DFT results

DFT-PBEsol predicts that In4CuNi (space group P4/mmm) has an atomic volume of 20 Å^3/atom. N12 predicts that Bi2In6Ni(10-10) (space group P-62m) (20.6 Å film) has a work function Φ of 3.8 eV. DFT (LDA) predicts that the (110) surface of CoCu3Al (space group I4mm) (7.5 Å film) has a net magnetization of 0.3 μB per atom. BLYP predicts that a sheet of HfZrTaSe6 has a work function Φ of 4.7 eV. DFT-PBEsol gives PtNi2F8(001) (space group C2/m) (4.2 Å film) (remark: not the ground state) a net magnetization of 0.4 μB per atom. DFT-HSE06 gives neutral interstitial Y in Ga9ScY2 (space group P4/mmm) (24-atom cell) an electronic DOS in a window of about ±0.4 eV centered on the Fermi energy of 0.338 states/eV per atom. DFT-r2SCAN predicts that RhTa4 (space group I4/m) has a lattice constant a of 7.176 angstrom, a c of 3.316 angstrom, a mass density of 16.08 g/cc, a mean NN distance of 2.799 angstrom and a shortest nearest-neighbor distance of 2.799 angstrom. r²SCAN+SOC predicts that substitutional W on the Mo site (8-fold site) in Ru7Mo3Nb4 (space group P2/m) (1 in 6) has a substitutional energy of -0.2 eV. r²SCAN+D3(BJ) predicts that Pt2SnO6 (space group C2/m) has an average distance between Pt and its 6 nearest neighbours of 2.035 angstrom. DFT-HSE06 gives substitutional P on the As site (next to 1 Al and 3 Ga) in Al5GaAs3Sb3 (space group P3m1) (1 in 12) a substitutional energy of 0.1 eV. DFT-HSE06 predicts that a neutral Li vacancy in Bi2RuLiO6 (space group P21/c) (40-atom cell) (remark: not the ground state) has a theoretical largest eigenvalue gap in the neighborhood of the Fermi level of 0.619 eV, a theoretical energy gap between occupied and unoccupied states of 0.000 eV, a net μ_spin per cell of 11 μ_B and a maximum site-projected spin moment of 2.037 μ_B. DFT-PBEsol predicts that a neutral H interstitial defect in Sn2In7Ag3 (space group P3m1) (36-atom cell) has an electronic DOS in a window of about ±0.4 eV centered on the Fermi energy of 0.391 states/eV per atom. r²SCAN+SOC gives In3Ir2Ti3(10-10) (space group P-62m) (6.3 Å film) a theoretical band-gap energy of 0.0 eV. TM gives Sn4PtIr3Mn4 (space group P-43m) (remark: not the ground state) an atomic volume of 19 Å^3/atom. PET-OMat-S (machine-learned potential) gives Mo5Nb6Ge (space group Immm) (remark: without LO-TO splitting) a maximum zone-center phonon frequency (no LO-TO splitting) of 245 cm-1. PET-OMAD-S (machine-learned potential) gives the (110) surface of Sc4Zr (space group I4/m) (10.1 Å film) a specific surface energy of 1.3 J/m^2.